First-principles data

r2SCAN gives an Ag substitutional on Si (Ag_{Si}) in stannite-type Cu2HgSiTe4 (1 in every 5 substituted) a substitution energy of 0.79 eV.

r2SCAN gives a neutral Se vacancy (site 2 of 8) in TaTi2SnSe8 in P3m1 (36-atom cell, from the pure elements) (remark: doubtful: it includes the strain energy of another functional's geometry) a formation energy of 1.16 eV.

r2SCAN+SOC predicts that the (110) cubic intermetallic YScIrZn surface in No. 216 (d_slab = 9.5 Å) has a work function of 3.35 eV.

HSE06 predicts that the (001) arsenopyrite-type FeAsSe surface (d_slab = 10.8 Å) has an electron affinity of 4.46 eV.

r2SCAN+D4 gives the (100) surface plane of tetragonal CaMgP (calcium magnesium phosphide) in No. 139 (d_slab = 8.2 Å) (remark: doubtful: the gap is so narrow that the bands may be crossed or inverted) a computed smallest direct gap of 0.561 eV.

PET-MAD-S 1.6+D3(BJ) (machine-learned potential) predicts that B substituting for Ga (next to 4 As) in Ga2Al4As5Sb in R3 (1 in 8) has a substitution energy of 1.92 eV.

PET-OMat-S (machine-learned potential) gives a neutral Cu antisite on the Ir site (Cu_{Ir}) (next to 12 Ir) in tetragonal intermetallic Ir3Cu in No. 123 (32-site supercell, μ_Cu at the Cu-rich limit) a formation energy of 0.80 eV.

rVV10 gives an isolated sheet of orthorhombic germanium monoxide in No. 31 (2L) an electron affinity of 3.16 eV.

r2SCAN+SOC predicts that a neutral vacant N site (Va_{N}) (site 3 of 3) in orthorhombic Nb4VC2N3 in No. 38 (50-atom cell, chemical potentials of the pure elements) (remark: doubtful: it includes the strain energy of another functional's geometry) has a formation energy of 3.16 eV.

HISS predicts that the (11-20) rhombohedral Ba2Pt6GeAs surface in No. 166 (d_slab = 10.0 Å) has a density of states within about 0.2 eV of the Fermi level of 0.237 states/eV per atom.

r2SCAN+rVV10 gives orthorhombic intermetallic NiCu5 in No. 38 a density of states within about 0.2 eV of the Fermi level of 0.435 states/eV per atom.

PET-MAD-S 1.6 (machine-learned potential) predicts that a P substitutional on N (P_{N}) in hexagonal Zr3GaN2 (zirconium gallium nitride) in No. 194 (1 in every 12 substituted) has a substitution energy of 2.41 eV.

PBEsol gives the (10-10) surface plane of trigonal HfTaN2 (hafnium tantalum nitride) in No. 164 (d_slab = 5.2 Å) a surface energy of 1.86 J/m2.

r2SCAN gives orthorhombic ZrSc2RhCu2Al3 in No. 38 a mean distance from Sc to its 15 nearest neighbours of 3.109 Å.

PBEsol predicts that a neutral vacant Al site (Va_{Al}) (site 3 of 3) in tetragonal intermetallic RuCo2Ni3Al6 in No. 107 (24-atom cell, chemical potentials of the pure elements) has a formation energy of 3.02 eV.

HSE06 predicts that the (101) tetragonal intermetallic Mg5Y surface in No. 123 (d_slab = 16.7 Å) has a computed band gap of 0.00 eV.

r2SCAN predicts that tetragonal ScZr4N4 (scandium zirconium nitride) in No. 87 has a formation energy of -1.80 eV/atom.

LDA gives the (10-10) trigonal intermetallic Sc3AgIn2 surface in No. 164 (d_slab = 4.3 Å) a work function of 3.30 eV.

HISS gives a Ta substitutional on Ti (Ta_{Ti}) in β-Ti3Au (1 in every 24 substituted) a density of states within about 0.4 eV of the Fermi level of 0.575 states/eV per atom.

PBEsol gives Zr5GeN8 in I-4 a volume of 10.8 Å³/atom.

SOGGA gives a Ta substitutional on vanadium (Ta_{V}) (site 1 of 2) in monoclinic ZrV2SnSe8 (zirconium vanadium tin selenide) in No. 10 (1 in every 4 substituted) a density of states within about 0.4 eV of the Fermi level of 0.535 states/eV per atom, a spin polarisation near the Fermi level of 49.19 %, a net spin moment of the cell of 3.607 μB and a largest spin moment on one atom of 1.607 μB.

vdW-DF2 gives orthorhombic intermetallic La2Rh2Ga in No. 64 (remark: doubtful: it includes the strain energy of another functional's geometry) a formation energy of -0.75 eV/atom.

r2SCAN+D3(BJ) gives the (11-20) rhombohedral Sr2AgO2Br surface in No. 166 (d_slab = 4.0 Å) a surface energy of 0.72 J/m2.

HSE06 predicts that a Pb substitutional on Mg (Pb_{Mg}) in monoclinic magnesium sesquicarbide in No. 12 (dopant: Pb, 12.5%) has a lattice constant a of 4.987 Å, a lattice constant b of 4.803 Å, a lattice constant c of 5.211 Å, a mean distance from the doped site to its 6 nearest neighbours of 2.612 Å and a change in volume per atom of 9.460 %.

PBEsol predicts that a neutral Ti vacancy (site 3 of 4) in Ti4GeSb7 in Pm (24-atom cell, from the pure elements) has a formation energy of 2.02 eV.

HSEsol gives orthorhombic VAlF5 (vanadium aluminum fluoride) in No. 71 a computed band gap of 4.17 eV.

optB88-vdW gives HfZrRuRh in F-43m (remark: doubtful) a mean Fermi velocity of 3.888 10⁵ m/s.

PBEsol gives tetragonal TiMo5Ge2 (titanium molybdenum germanide) in No. 115 a density of states within about 0.4 eV of the Fermi level of 0.461 states/eV per atom.

r2SCAN predicts that Si35C33O2 in P1 (middle pair) (remark: doubtful: the cells may differ in a second way, such as a distortion that only some of them made, so their differences needn't come from the stated change) has an interaction energy of the pair (negative for attraction) of 0.099 eV.

r2SCAN predicts that tetragonal ordered Hg0.75Zn0.25Se in No. 121 has a computed gap between filled and empty levels of 0.000 eV.

PBEsol predicts that tetragonal titanium phosphide in No. 109 has a magnetic moment of 0.17 μB/atom.

PBEsol predicts that a Cd substitutional on Cu (Cd_{Cu}) in elpasolite Rb2NaCuF6 (1 in every 4 substituted) (remark: doubtful: the moment doesn't fit the electron count, so bands are partly filled on this k-mesh) has a net spin moment of the cell of 5.761 μB and a largest spin moment on one atom of 0.999 μB.